DFT results

Crystal; Symmetry; Case; Functional; Remark; Result
Si₂GeN₄ (010) surface; P2₁/m; film thickness 7.5 Å; rVV10; -; VBM depth below vacuum 6.0 eV
ZrSnSi₂O₈; Cm; -; DFT (PBE); doubtful: the cell and its end members may not have kept one structure; alloy formation enthalpy from the Fmm2 parent compounds ZrSi₃O₈ and ZrSn₃O₈ -7.546 meV/atom
HfZrTiNi3Sn3; Cm; -; SevenNet-0 (machine-learned potential); -; compression modulus 121 GPa
2H-SiC; P63mc; (11-20) surface, 9.3 Å film, hydrogen-capped; DFT (PBE); -; "distance between the slab's top and bottom atomic planes, not counting H 7.693 Å; d_min (non-H atoms only) 1.876 Å"
ZrMoS₄; P6̄m2; Se_S defect (next to 3 Mo), 1 out of 16; LAK; doubtful: it includes the strain energy of another functional's geometry; substitution energy 0.2 eV
ZrSiC₂; P3m1; As_C defect (site 2 of 6), 1 out of 24; BLYP; doubtful; "total magnetization of the cell 0.308 μB; maximum spin magnetic moment on a single atom 0.022 μB"
cubic titanium hydride (110) surface; -; film thickness 6.2 Å; DFT (PBEsol); -; WF 3.2 eV
AlTaO₄ (aluminum tantalate); C2/m; (100)-oriented surface, film thickness 5.8 Å; HSE06@PBE; -; conduction band minimum below the vacuum level 2.6 eV